First-principles data

rhombohedral molybdenum disulfide, nanosheet, 1 layer / PET-OMat-S+D3(BJ) (machine-learned potential) / cleavage energy: 0.48 J/m2